compound	case	functional	remark	segregation energy at the most stable site, relative to a substitutional site in bulk Ru (negative = favorable segregation) [eV]
P at the (11-24)[1-100] symmetric tilt grain boundary of hcp Ru	one impurity atom per 0.65 nm²	r2SCAN meta-GGA	this method missed its lab check	-2.22